DFT results

MACE-MPA-0 (machine-learned potential) predicts that tetragonal Zr8CuNiGa2 (space group P422) (remark: doubtful: the cell is unstable against strain in DFT) has a bulk modulus of 102 GPa. HSE06+D3(BJ) gives rhombohedral carbonyl sulfide (space group R3m) a bulk modulus of 6 GPa. SevenNet-l3i5 (machine-learned potential) predicts that monoclinic Mg3SnSi2O8 (space group C2/m) has a bulk modulus of 76 GPa. EAM (force field) predicts that tetragonal Ni3Fe (space group I4/mmm) has a bulk modulus of 160 GPa. MACE-MPA-0 (machine-learned potential) gives monoclinic Eu2CN2Cl2 (space group C2/m) a bulk modulus of 41 GPa. DFT-r2SCAN predicts that Ta5Mn4Ni (space group P4/mmm) has a bulk modulus of 247 GPa. PET-OMat-S (machine-learned potential) gives MnCr4Al (space group F-43m) a bulk modulus of 182 GPa. PET-OMat-S (machine-learned potential) predicts that tetragonal Mo4Al (space group I4/m) has a bulk modulus of 216 GPa.